First-principles data

When a neutral tantalum vacancy (V$_\text{Ta}$) in L10 TaIr (32-atom cell, Ta-rich) is calculated with PET-MAD-S 1.6 (machine-learned potential), the energy of formation is 2.29 eV.
We ran rSCAN on a substitutional silicon impurity at the germanium site (Si$_\text{Ge}$) in LaIr$_2$Ge (I4$_1$/amd, No. 141) (25% Si) and found that its mean density of states in a window of roughly ±0.4 eV centred on E$_F$ is 0.370 states/eV per atom.
When the (010) surface of Ba$_2$Y$_2$O$_5$ (C2/m, No. 12) (4.3 Å film) is calculated with LDA, the IP is 3.47 eV.
When the (100) surface of TiNb$_7$ (I4/mmm, No. 139) (6.9 Å film) is calculated with PET-OMAD-S (machine-learned potential), the E$_{surf}$ is 2.04 J m⁻².
We ran PBEsol on Sc$_3$AgAl$_3$Ge$_2$ (P-62m, No. 189) and found that its compression modulus is 98 GPa.
When neutral silver on the gold site (Ag$_\text{Au}$) (8-fold site) in Sr$_3$Au$_9$Ag$_2$ (C2/m, No. 12) (28-atom cell) is calculated with MS-B86bl, the mean density of states in a window of roughly ±0.4 eV centred on E$_F$ is 0.283 states/eV per atom.
When a (001)-oriented film of Ni$_3$GeSi$_2$ (about 8 Å thick ({101} on the underlying tetragonal axes), with Pd for the outermost Ni) is calculated with HSE06, the theoretical E$_g$ is 0.00 eV.
We ran PBEsol on the (10-11) surface of Co3Ga2Al2 (R-3m) (10.2 Å film) and found that its vacuum work function is 4.10 eV.
When the (001) surface of CoGa$_2$ (Cmcm, No. 63) (6.9 Å film) is calculated with HSE06, the vacuum work function is 4.37 eV.
We ran HSE06 on a (100)-oriented film of CaScSe$_2$ (about 8 Å thick ({110} on the underlying cubic axes), with Mg for the outermost Ca) and found that its theoretical E$_g$ is 0.00 eV.
We ran PBEsol+D3(BJ) on I substituting for Se (next to 1 Cd and 3 Mg) in MgCdZnSe3 (P3m1) (1 in 12) (remark: doubtful: it includes the strain energy of another functional's geometry) and found that its substitutional energy is 1.27 eV.
When a neutral palladium vacancy (V$_\text{Pd}$) (site 1 of 2) in Pd$_2$SnTe$_3$Se$_3$ (Cm, No. 8) (27-atom cell) is calculated with LDA, the mean density of states in a window of roughly ±0.4 eV centred on E$_F$ is 0.483 states/eV per atom.
We ran HSE06 on the (100) surface of Co$_4$PtNi$_8$ (C2/m, No. 12) (7.8 Å film) (remark: doubtful: it includes the strain energy of another functional's geometry) and found that its E$_{surf}$ is 1.76 J m⁻².
We ran LDA on the (11-20) surface of Ag$_4$Cu$_3$Al (R3m, No. 160) (4.2 Å film) and found that its mean density of states in a window of roughly ±0.2 eV centred on E$_F$ is 0.437 states/eV per atom.
We ran SOGGA11 on Ni6CoCu2In6 (R-3) and found that its mean density of states in a window of roughly ±0.4 eV centred on E$_F$ is 0.769 states/eV per atom, its degree of spin polarisation around E$_F$ is -23.48 % and its maximum local spin moment is 1.682 μ_B.
We ran r2SCAN on a substitutional hydrogen impurity at the oxygen site (H$_\text{O}$) (next to 1 W) in Bi$_6$WO$_{12}$ (R-3, No. 148) (1 in 24) (remark: doubtful: a label or description may not fit the structure that was computed) and found that its ⟨d$_{NN}$⟩ at the dopant site is 2.082 angstrom.
When a substitutional tin impurity at the gallium site (Sn$_\text{Ga}$) (site 1 of 3) in Y$_2$Cu$_3$InGa$_4$ (C222, No. 21) (1 in 12) is calculated with LDA (remark: doubtful: it includes the strain energy of another functional's geometry), the substitutional energy is 0.39 eV.
When a substitutional bismuth impurity at the tin site (Bi$_\text{Sn}$) in Ba$_5$Al$_5$Sn (P-6m2, No. 187) (1 in 4) is calculated with r2SCAN+SOC, the mean density of states in a window of roughly ±0.4 eV centred on E$_F$ is 0.341 states/eV per atom.
When the (010) surface of V$_3$Mo$_2$Ru (Cmmm, No. 65) (6.4 Å film) is calculated with HSE06, the vacuum work function is 4.76 eV.
We ran r2SCAN+SOC on the (100) surface of MgLaSn (P4/nmm, No. 129) (18.4 Å film) and found that its E$_{surf}$ is 0.96 J m⁻².
We ran rVV10 on a sheet of C3N2H4I (C2/m) (2 layers) and found that its electron band mass is 4.86 m_e.
When a neutral Ti vacancy (site 3 of 5) in ZrTi7C4 (Pm) (36-atom cell) is calculated with HISS, the mean density of states in a window of roughly ±0.4 eV centred on E$_F$ is 0.416 states/eV per atom.
We ran PBEsol on the (001) surface of GeSi4 (I41/amd) (13.7 Å film, hydrogen-capped) and found that its IP is 4.81 eV.
We ran SevenNet-0 (machine-learned potential) on the (101) surface of Rh$_4$CoAl$_5$ (P4/mmm, No. 123) (11.6 Å film) and found that its E$_{surf}$ is 2.54 J m⁻².